Computed values

* GaAlMgGeN₄ in No. 46: mTASK onset of strong absorption (10 per μm) 4.766 eV, reflectance at 589 nm 12.99 %, refractive index at 589 nm 2.127, extinction coefficient at 589 nm 0.025, refractive index at 193 nm 2.462, extinction coefficient at 193 nm 0.388